Q: What does DFT-PBEsol give for TiNb2RuN4 (P-3m1) (on the lattice of TiMo2RuN4)?
A: The DOS within ~0.2 eV of E_F is 0.549 states/eV per atom.

Task: estimate the PET-MAD-S 1.6 (machine-learned potential) result for K5BrI4 (I4/mmm).
Answer: G_Hill 7.33 GPa, E_VRH 18.36 GPa, C11 21.70 GPa, C12 12.45 GPa, C13 2.85 GPa and C33 31.81 GPa

Task: estimate the hybrid DFT (HSE06) result for L12 TiPd3 (Pm-3m) (+1.5% biaxial strain in the (111) plane, other dimensions held) (remark: doubtful: the average over energy may be far from the value at the Fermi level itself, and can even change the other way).
Answer: DOS within ~0.2 eV of E_F 0.326 states/eV per atom

Task: estimate the HISS result for tetragonal intermetallic Au₅Ni (#123).
Answer: incompressibility 155 GPa

Task: estimate the DFT (LDA) result for monoclinic HgSbOSe (#5).
Answer: computed bandgap 0.38 eV

Task: estimate the DFT-PBEsol result for hexagonal Ti₂GeN (#194).
Answer: computed bandgap 0.00 eV

Task: estimate the BEEF-vdW result for monoclinic C₂HgN₂S₂ (#14).
Answer: computed direct band gap 2.450 eV

Task: estimate the PET-OMat-S (machine-learned potential) result for trigonal sodium calcium lanthanum bromide NaCaLaBr₆ (#143) ((112̄0) plane strained biaxially by -1.5%).
Answer: mean atomic volume 28.5 Å^3/atom